Computed values

Calculations on GaNi₅As (001) (P4/mmm, #123) (slab: large) with the study of adsorption in BEEF-vdW (on RPBE's structures) yield a standard deviation of the hydrogen adsorption energy over the BEEF-vdW ensemble of 0.08 eV, a standard deviation of the oxygen adsorption energy over the BEEF-vdW ensemble of 0.18 eV and a spread of the difference between the H* and O* binding energies across the BEEF-vdW ensemble of 0.21 eV. Calculations on the (0001) facet of xifengite (Fe₅Si₃) with the study of adsorption in BEEF-vdW (on RPBE's structures) yield a standard deviation of the hydrogen adsorption energy over the BEEF-vdW ensemble of 0.08 eV, a standard deviation of the nitrogen adsorption energy over the BEEF-vdW ensemble of 0.23 eV and a spread of the difference between the H* and N* binding energies across the BEEF-vdW ensemble of 0.21 eV. Calculations on Au₄Cu₅Si (010) (Cmmm, #65) (slab: large) with the study of adsorption in BEEF-vdW (on RPBE's structures) yield a standard deviation of the hydrogen adsorption energy over the BEEF-vdW ensemble of 0.13 eV, a standard deviation of the oxygen adsorption energy over the BEEF-vdW ensemble of 0.23 eV and a spread of the difference between the H* and O* binding energies across the BEEF-vdW ensemble of 0.14 eV. Calculations on the (111) surface of Rh2As (Fm-3m) (slab: large) with the study of adsorption in BEEF-vdW (on RPBE's structures) yield a standard deviation of the hydrogen adsorption energy over the BEEF-vdW ensemble of 0.10 eV, a standard deviation of the sulfur adsorption energy over the BEEF-vdW ensemble of 0.16 eV and a spread of the difference between the H* and S* binding energies across the BEEF-vdW ensemble of 0.11 eV. With the study of adsorption in BEEF-vdW (on RPBE's structures), we obtain for Ga₂ZrGe (010) (Cmcm, #63) (slab: large) a standard deviation of the hydrogen adsorption energy over the BEEF-vdW ensemble of 0.10 eV, a σ(E_ads) of OH from the BEEF-vdW ensemble of 0.15 eV and a standard deviation of E_ads(H) − E_ads(OH) over the BEEF-vdW ensemble of 0.10 eV. With the study of adsorption in BEEF-vdW (on RPBE's structures), we obtain for hexagonal Pd₂Ge (112̄1) (slab: large) a standard deviation of the hydrogen adsorption energy over the BEEF-vdW ensemble of 0.10 eV, a standard deviation of the sulfur adsorption energy over the BEEF-vdW ensemble of 0.19 eV and a spread of the difference between the H* and S* binding energies across the BEEF-vdW ensemble of 0.11 eV. Calculations on OsNi₃As₄Se₄ (100) (P1, #1) (slab: large) with the study of adsorption in BEEF-vdW (on RPBE's structures) yield a standard deviation of the hydrogen adsorption energy over the BEEF-vdW ensemble of 0.08 eV, a standard deviation of the sulfur adsorption energy over the BEEF-vdW ensemble of 0.12 eV and a spread of the difference between the H* and S* binding energies across the BEEF-vdW ensemble of 0.07 eV. With the study of adsorption in BEEF-vdW (on RPBE's structures), we obtain for the (131) surface of C49 TiSi2 (Cmcm) (slab: large) a standard deviation of the hydrogen adsorption energy over the BEEF-vdW ensemble of 0.06 eV, a standard deviation of the nitrogen adsorption energy over the BEEF-vdW ensemble of 0.28 eV and a spread of the difference between the H* and N* binding energies across the BEEF-vdW ensemble of 0.25 eV.